Simulation summary

Task: estimate the DFT (LDA) result for W2SnSe3S2Te in Cm (remark: doubtful: it includes the strain energy of another functional's geometry).
Answer: energy of mixing from W2SnS5Te and W2SnSe5Te in the Cm structure -2.181 meV/atom